compound; system; theory; remark; result
reaction Si(CH3)3(NHSiF3) + HF → Si(CH3)3(NH2) + SiF4 in aqueous solution; 1 M undissociated species in pure water, implicit solvent only; LC-ωPBE-D3(BJ)/SMD//B3LYP-D4; "checked against only a few measurements; the continuum hydrates HF too weakly"; Gibbs energy of reaction at 25 °C -22.7 kJ/mol
formation of TiF3(OP(O)(OH)2) and Ti(OH)3(NH2) from H3PO4 and Ti(OH)3(NHTiF3) in water; 1 M undissociated species in pure water, implicit solvent only; PBE0-D3(BJ)/SMD//B3LYP-D4; checked against only a few measurements; Gibbs energy of reaction at 25 °C -71.9 kJ/mol
the aqueous reaction H2O2 + In(OH)2(NHInF(OH)(H2O))(H2O) → InF(OH)(OOH)(H2O) + In(OH)2(NH2)(H2O); undissociated molecules at 1 mol/L in pure water, no explicit solvent; PBE0-D3(BJ)/SMD//B3LYP-D4; checked against only a few measurements; Gibbs energy of reaction at 25 °C 26.6 kJ/mol
solution-phase reaction TiF3(OSi(OH)3) + H3PO4 = TiF3(OP(O)(OH)2) + Si(OH)4 (as written, in water); 1 M undissociated species in pure water, implicit solvent only; ωB97M-V/SMD//B3LYP-D4; checked against only a few measurements; "Gibbs energy of reaction at 25 °C 10.4 kJ/mol; electronic energy of reaction 13.8 kJ/mol"
reaction HOCl + Ge(OH)(GeH3)3 → HCl + Ge(OH)(GeH3)2(OGeH3) in aqueous solution; 1 M undissociated species in pure water, implicit solvent only; ωB97M-V/SMD//B3LYP-D4; checked against only a few measurements; "Gibbs energy of reaction at 25 °C -279.0 kJ/mol; electronic energy of reaction -282.9 kJ/mol"
the aqueous reaction CH3C(O)OOH + Si(OH)3(SbH2) → CH3COOH + Si(OH)3(OSbH2); undissociated molecules at 1 mol/L in pure water, no explicit solvent; ωB97M-V/C-PCM//B3LYP-D4; checked against only a few measurements; Gibbs energy of reaction at 25 °C -427.0 kJ/mol
reaction SiF2(CH3)(OSiH3) + HF → SiF3(CH3) + SiH3(OH) in aqueous solution; 1 M undissociated species in pure water, implicit solvent only; PBE0-D3(BJ)/SMD//B3LYP-D4; "checked against only a few measurements; the continuum hydrates HF too weakly"; Gibbs energy of reaction at 25 °C -21.0 kJ/mol
reaction HF + SiF3(AsH2) → SiF4 + AsH3 in aqueous solution; 1 M undissociated species in pure water, implicit solvent only; ωB97M-V/SMD//B3LYP-D4; "checked against only a few measurements; the continuum hydrates HF too weakly"; "Gibbs energy of reaction at 25 °C -92.3 kJ/mol; electronic energy of reaction -86.4 kJ/mol"